crystal & symmetry & theory & V/N [Å3/atom] \\
\hline
CaNi$_4$O$_8$ (calcium nickel oxide) & R$\bar{3}$m & PBE & 12.2 \\